Simulation summary

rev-vdW-DF2 predicts that W(110) with adsorbed W(CH3NCH2)(N(CH3)2) (remark: this method missed its lab check) has a formation energy (against W(s), CH4(g), NH3(g) and H2(g)) of 1.53 eV. r2SCAN+rVV10//rev-vdW-DF2 gives CHC on the (110) surface of molybdenum precovered with 10.7 oxygen atoms per nm² (1.12 nm² surface supercell) (remark: the same calculation in rev-vdW-DF2 missed its lab check on clean surfaces; the layer has a lower arrangement that the search missed) a formation energy (against CH4(g) and H2(g)) of 2.34 eV and a change in adsorption energy from the clean surface (positive if weaker) of 1.16 eV. optB88-vdW//rev-vdW-DF2 predicts that B adatom on Rh(211) (remark: the same calculation in rev-vdW-DF2 missed its lab check) has a formation energy (against BH3(g) and H2(g)) of -1.91 eV. r2SCAN gives substitutional F at the O site in a-InGaZnO with In:Ga:Zn = 2:1:3 (on a fourfold O site with Zn (1.94, 1.97 Å) and In (2.12, 2.27 Å) neighbors in the pristine host, Fermi energy at the conduction band edge, with respect to ½F2 and ½O2) (remark: a learned potential made the glass; not checked against measurements; one site in one model; in a larger cell the conduction band may take its electrons; the ion has left its site, so it's more like an interstitial near a neutral vacancy) a formation energy (charge -1) of 0.31 eV. rev-vdW-DF2 predicts that CHCHCC* on Al/Ir-terminated IrAl(110) (remark: this method missed its lab check) has a formation energy (against CH4(g) and H2(g)) of 5.45 eV. RPBE//rev-vdW-DF2 gives CH2C(O)CCO adsorbed on Ir(211) (remark: the same calculation in rev-vdW-DF2 missed its lab check) a formation energy (against CH4(g), H2O(g) and H2(g)) of 6.42 eV. r2SCAN+rVV10//rev-vdW-DF2 predicts that ScBr on Al/Sc-terminated Al3Sc(111) with 12.1 preadsorbed N atoms/nm² (1.16 nm² surface supercell) (remark: the same calculation in rev-vdW-DF2 missed its lab check on clean surfaces; the surface itself rearranges; the layer rearranges into a higher form than its reference, and a lower one may exist; the layer has a lower arrangement that the search missed; may include a further rebuilding of the surface) has a formation energy (against Sc(s), HBr(g) and H2(g)) of -5.21 eV and a change in adsorption energy from the clean surface (positive if weaker) of -2.66 eV. RPBE//rev-vdW-DF2 predicts that CH3CH2CH2CH/Mo3Si(110) (Si-terminated) (remark: the same calculation in rev-vdW-DF2 missed its lab check) has a formation energy (against CH4(g) and H2(g)) of 3.80 eV. RPBE//rev-vdW-DF2 predicts that Ti(CH3CH(CH3)OH)(CH3CH(CH3)O)(NH2) adsorbed on N/Ti-terminated TiN(100) (remark: the same calculation in rev-vdW-DF2 missed its lab check) has a formation energy (against Ti(s), CH4(g), H2O(g), NH3(g) and H2(g)) of 3.79 eV. RPBE//rev-vdW-DF2 predicts that CHC on the (0001) surface of ruthenium precovered with 5.9 iodine atoms per nm² (1.02 nm² surface supercell) (remark: the same calculation in rev-vdW-DF2 missed its lab check on clean surfaces) has a formation energy (against CH4(g) and H2(g)) of 3.89 eV and a change in adsorption energy from the clean surface (positive if weaker) of 1.31 eV. HSE06 gives N on O's site in amorphous Ga2O3 (at an O site originally bonded to Ga at 1.81 Å, Ga at 1.89 Å, Ga at 1.90 Å, Fermi level at the conduction band minimum, against ½N2 and ½O2) (remark: a learned potential made the glass; not checked against measurements, and a related check on crystals missed; a single hole may be bound too weakly; one site in one model) a formation energy (charge 0) of 4.71 eV. r2SCAN+rVV10//rev-vdW-DF2 gives Al(CH3CH(CH2)CH3)(CH3CH(CH3)O) adsorbed on Al-terminated Al3Ti(110) (remark: the same calculation in rev-vdW-DF2 missed its lab check) a formation energy (against Al(s), CH4(g), H2O(g) and H2(g)) of 2.43 eV.